DFT results

When Y at the bcc-Mo Σ17 (530)[001] symmetric tilt grain boundary (one solute atom per 0.87 nm²) is calculated with RPBE (remark: only its sign in r2SCAN was checked against measurements), the Rice-Wang change in cleavage work per impurity atom (negative when embrittling), impurity at its minimum-energy site on either cleaved surface is -1.96 eV.
When Mg_Co at the Si-terminated CoSi$_{2}$(111)/Ru(0001) coincidence interface (one solute atom per 0.86 nm², matched at 7:13 surface cells, rotated by 5.2°, Ru strained by 2% and 2%) is calculated with r²SCAN (remark: this method missed its lab check; an idealized interface, with no sites tried inside the Ru; the conductor would break within itself first), the free-surface minus interface segregation energy per solute atom (Rice-Wang, negative = embrittling), with the solute on the Ru fracture surface is -0.26 eV and the segregation-induced change in ideal work of fracture per unit area, solute ending up on the Ru fracture surface is -0.05 J/m².
We ran r²SCAN on Si-site B at the commensurate MoSi$_{2}$(110)/TaN(0001) heterointerface, with tetragonal MoSi$_{2}$ and N-terminated TaN of WC type (one solute atom per 0.71 nm², matched at 4:9 surface cells, rotated by 0.1°, TaN strained by 2.8% and 2.5%) (remark: this method missed its lab check; an idealized interface, with no sites tried inside the TaN; the host has moments that may be an artifact; the fracture surfaces are metastable) and found that its Rice-Wang change in cleavage work per impurity atom (negative when embrittling), impurity left on the TaN side of the cleaved interface is -0.26 eV and its segregation-induced change in W$_{sep}$ per unit area (solute staying on the TaN fracture surface) is -0.06 J/m².
When silver segregated at the Mo(110)∥TiN(001) coincidence interface (one solute atom per 0.84 nm², matched at 12:10 surface cells, rotated by 26.2°, TiN strained by -1.9% and -4.1%) is calculated with r²SCAN (remark: this method missed its lab check; an idealized interface, with no sites tried inside the TiN; the fracture surfaces are metastable), the Rice-Wang change in cleavage work per impurity atom (negative when embrittling), impurity left on the TiN side of the cleaved interface is 0.67 eV and the segregation-induced change in W$_{sep}$ per unit area (solute staying on the TiN fracture surface) is 0.13 J/m².